First-principles data

## BaMgAu (space group P31m), neutral Mg-on-Ba antisite, supercell of 27 atoms
r2SCAN+SOC results
density of states within about 0.4 eV of the Fermi energy: 0.596 states/eV per atom

## LaCu2Zn2 (space group I4/mmm), neutral Cu self-interstitial, pure-element reservoirs, 25-atom supercell
r²SCAN results
formation enthalpy: 0.78 eV

## ScGaO3 (space group C2/c)
r²SCAN results
hole eff. mass (directional harmonic avg.): 2.292 m_0

## HfNbSn2S8 (space group P3m1)
rVV10 results
density of states within about 0.4 eV of the Fermi energy: 0.226 states/eV per atom

## ordered InP0.8As0.2 (space group R-3m), (11-20) surface plane, 5.8-Å-thick slab
LDA results
electron work function: 4.86 eV

## Ba2AuO2I (space group R-3m)
r²SCAN results
remark: doubtful
hole eff. mass (directional harmonic avg.): 4.630 m_0

## YbAgBi (space group P6_3mc), As-for-Bi substitution, substituted fraction x = 1/12
HSE12 results
remark: doubtful
density of states within about 0.4 eV of the Fermi energy: 0.027 states/eV per atom

## Ag2Sn (space group I4/mmm), (100) surface plane, 7.3-Å-thick slab
PBEsol results
computed band-gap energy: 0.00 eV

## Ag2SnSbTe4 (space group P2/m), Mn-for-Sb substitution, substituted fraction x = 1/4
r²SCAN results
ΔE_sub: -0.70 eV

## ordered Sc0.25In0.5Al0.25N (space group I-4), (100) surface plane, 4.8-Å-thick slab
PBEsol results
electron affinity: 3.83 eV

## YMoN3 (space group Ama2), (100) surface plane, 5.6-Å-thick slab
PBEsol results
electron affinity: 3.10 eV

## Li2O (space group Pnma)
HISS results
computed width of the largest electronic gap close to E_F: 8.765 eV
computed HOMO-LUMO gap: 8.765 eV
measured: Li2O (Fm-3m): band gap = 8.0 eV (single crystal)

## CuCoCl3Br (space group P1)
PBEsol results
remark: doubtful
volume: 25.3 Å³/atom

## SnTe2 (space group P6_3mc), Sb-for-Te substitution (site 1 of 2), substituted fraction x = 1/16
optB88-vdW results
ΔE_sub: -0.18 eV

## Mg2Y2Cu (space group C2/c), neutral Cu-on-Y antisite, pure-element reservoirs, 30-atom supercell
HSE06 results
remark: doubtful: it includes the strain energy of another functional's geometry
formation enthalpy: 0.91 eV

## PbSnSTe (space group Pmm2)
MS2 results
volume: 28.7 Å³/atom